First-principles data

r²SCAN+D3(BJ)-ATM predicts that Ag2NaTa3O9 (P-3m1, No. 164) has a formation energy per atom of -2.4 eV per atom. r2SCAN meta-GGA gives Ti2WSi2 (P4/mbm, No. 127) a formation energy per atom of -0.7 eV per atom. r2SCAN meta-GGA predicts that SrLa2O4 (Cmcm, No. 63) has a formation energy per atom of -3.4 eV per atom. DFT-LDA gives Ga3Al2N4As (Cm, No. 8) (remark: doubtful: it includes the strain energy of another functional's geometry) a formation energy per atom of -0.9 eV per atom. AM05 gives ordered K2Si0.5Ge0.5As2 (I222, No. 23) a formation energy per atom of -0.4 eV per atom. r²SCAN+D3(BJ) predicts that ordered Sc0.4In0.4Al0.2N (C2/m, No. 12) (remark: doubtful: it includes the strain energy of another functional's geometry) has a formation energy per atom of -1.1 eV per atom. OFR2 gives ordered NiTe0.25S0.75 (Pm, No. 6) (remark: doubtful: it includes the strain energy of another functional's geometry) a formation energy per atom of -0.4 eV per atom. r²SCAN+SOC predicts that CsCuC2 (P42/mmc) has a formation energy per atom of 0.2 eV per atom.